Calculated properties

[r²SCAN+rVV10] otherwise H-covered Si(001)-2×1, reaction SiH3Cl(g) → SiH3* + Cl* (dissociative adsorption; SiH3 goes to the Ge atom and Cl to the Si atom) at the two atoms of one dimer (bare Si and bare Ge), 2.36 nm² cell: length of the new Si-Ge bond in the product = 2.38 Å, length of the new Cl-Si bond in the product = 2.09 Å